{"formula": "orthorhombic CoPt₃O₆", "sg": "Cmmm, orthorhombic", "xc": "DFT (PBEsol)", "remark": "not the ground state", "magnetization M [μB per atom]": 0.30}
{"formula": "TiIn6", "sg": "Fm-3m", "case": "on the lattice of ZrIn6", "xc": "r2SCAN+D3(BJ)-ATM", "remark": "doubtful", "magnetization M [μB per atom]": 0.06}
{"formula": "orthorhombic CaCoOS", "sg": "Cmc2₁, orthorhombic", "case": "applied [010]–[100] shear of +4.5%", "xc": "r2SCAN meta-GGA", "magnetization M [μB per atom]": 0.00}
{"formula": "RbReCl6", "sg": "R-3", "xc": "PBEsol+SOC", "magnetization M [μB per atom]": 0.23}